Computed values

HfZrO4 (Pc), Ta on Hf's site next to interstitial H, polar orthorhombic phase, Hf and Zr in alternate (001) planes, charge -1, C1 symmetry, atom: the defect's H, with 1 Ta, 1 Zr, 3 O and 1 Hf as neighbours by r²SCAN => on-site force constant along the stiffest axis (all other atoms fixed) 10.1 eV/Å², middle eigenvalue of the on-site force-constant matrix with all other atoms held fixed 7.62 eV/Å², smallest eigenvalue of the on-site force-constant matrix with all other atoms held fixed 3.47 eV/Å², decrease in harmonic zero-point energy on replacing hydrogen with deuterium 73 meV
one Br atom on free-standing graphene with a 55-77 Stone-Wales defect, at the saddle point for passage through the sheet by rev-vdW-DF2 on r2SCAN+rVV10 geometries (remark: bonds of the sheet break open) => net spin moment 1 μ_B
θ-Al$_2$O$_3$ (C2/m, no. 12), F$_{O}$-N$_{O}$, charge +1, spin 1/2, on the O site with 3 Al at a mean 1.83 Å and the O site with 3 Al at a mean 1.79 Å, about C1 symmetry, nucleus: Al with 3 O at 1.75 to 1.79 Å and 1 N at 1.84 Å, 1.84 Å from the atom with the most spin by PBEsol on HSE06 geometries => quadrupole coupling constant C$_Q$(²⁷Al) 5.20 MHz, spin density integrated over the atom's Voronoi cell 0.004 electrons
wurtzite AlN (P6$_3$mc, no. 186), Ge$_{Al}$-V$_{N}$, total magnetic moment 1 μB for q = -1 and 0 μB for q = -2, metastable configuration at q = -1 by r²SCAN (remark: one charge is never the lowest (negative U)) => generalised configuration coordinate offset ΔQ between the -1 and -2 charge states 2.92 amu^½ Å, ΔR$_{max}$ between charge states -1 and -2 0.30 Å
non-crystalline Ga-Zn oxide of metal composition Ga:Zn = 2:1, Zn atom (bonded to 4 O at 1.93 to 2.10 Å), quenched structure 7, no defects by LAK on r2SCAN geometries (remark: such values missed their lab check; a learned potential made the glass) => nuclear quadrupole coupling constant C_Q of ⁶⁷Zn -19.6 MHz
adsorbed HCOOH on clean GaAs(110), coverage 0.74 × 10¹⁴ cm⁻², molecular state by rev-vdW-DF2//r2SCAN+rVV10 (remark: the same calculation in r2SCAN+rVV10 missed its lab check) => E$_{ad}$ (negative values indicate attraction to the surface) -0.70 eV
HCl attack on an InCl$_2$(H$_2$O)-NHIn(OH)$_2$(H$_2$O) cluster representing InN with In–N bond rupture in aqueous medium, with 3 extra waters treated explicitly, 1 mol L⁻¹ preassembled etchant, metal first coordinates the incoming group by ωB97M-V/C-PCM//B3LYP-D4 (remark: this method missed its lab check; the change with temperature is unreliable; the metal has fewer neighbors than in many solids, so may react far more easily than its film; the metal may hold too few waters; ωB97M-V's barriers on metals are below measured ones; forms with a further bridge, which can be much lower, were left out) => log₁₀(k$_{TST}$/s⁻¹) per bond (80 °C, [preassociated etchant] = 1 M) 2.4
substitutional silicon (Si_Al) near the interface in an amorphous Al$_2$O$_3$-on-InGa$_3$Zn$_2$O$_8$ stack, both layers amorphous, 1.2 Å from interface 2 in a-Al$_2$O$_3$, coordinated by 4 O by TASK (remark: one site in one model; shallow levels aren't counted) => q for E$_{VBM}$ ≤ E$_F$ ≤ E$_{CBM}$ in a-InGa$_3$Zn$_2$O$_8$ 1 e
CH$_2$CNH adsorbed on the Pt (111) facet by optB88-vdW//rev-vdW-DF2 (remark: the same calculation in rev-vdW-DF2 missed its lab check) => adsorption energy, with more negative values meaning stronger binding -1.90 eV, energy of formation from CH$_4$(g), NH$_3$(g) and H$_2$(g) 2.33 eV
non-crystalline In-Zn oxide of metal composition In:Zn = 1:2, O atom (bonded to 1 In and 3 Zn; 3.70 Å from the defect) at interstitial H (charge -1; as a hydroxyl; nearest metals Zn at 2.5 Å, Zn at 2.7 Å, In at 2.8 Å, Zn at 2.8 Å and In at 3.1 Å) by HSE06 on r2SCAN geometries (remark: such values missed their lab check; a learned potential made the glass; it may ionize in a larger cell; metals trap two of the electrons, and in HSE06 such forms are almost never as stable as charge +1; includes a lasting rearrangement of the glass; the sign means little, as η is near 1) => NQCC C_Q for ¹⁷O -2.94 MHz
zinc-blende SiC, C$_{Si}$-P$_{Si}$, 3C structure, net charge +1, Cs-symmetric geometry by HSE06 at r2SCAN's lattice => average distance between the defect C atom and 4 neighboring C atoms 1.674 Å, mean P–C distance (defect P to 4 C neighbours) 1.837 Å
BiSbTe$_3$ (P2/m, no. 10), Sc$_{Bi}$, ordered alloy, elemental reference states for all atomic chemical potentials by HSE06 (remark: an unsure finite-size correction; a hybrid suits this metal reservoir poorly; not checked against measurements) => formation energy (E$_F$ = E$_g$/2) -2.97 eV, energetically most favorable charge state, Fermi level halfway between VBM and CBM 0.00 e, formation energy in the 0 charge state with the Fermi level at the valence band maximum -2.97 eV